{"formula": "amorphous Ge50Te50", "xc": "r2SCAN+rVV10", "remark": "a learned potential made the glass", "volumetric mass density [g cm⁻³]": 5.531, "modulus of elasticity in tension [GPa]": 29.5, "average number of nearest neighbors per atom": 3.02, "mean bond distance [Å]": 2.698, "formation energy [eV/atom]": 0.0656}
{"formula": "amorphous Si80La20 oxide", "xc": "a learned potential", "volumetric mass density [g cm⁻³]": 3.035, "number of atoms per unit volume [atoms/nm³]": 65.72, "mean coordination number (CN) of cations": 4.521}